| Formula | Space group | Theory | Band gap shift due to zero-point motion, with phonons from r2SCAN [meV] | Band gap renormalization at 300 K relative to the static lattice (r2SCAN phonons) [meV] | dE_g/dT near 300 K (r2SCAN phonons) [meV/K] |
|---|---|---|---|---|---|
| GaInSe4Zn | I-4, no. 82 | r2SCAN's harmonic phonons, and in part a learned potential's expansion of a structure that it relaxed and DFT didn't | -77 | -204 | -0.565 |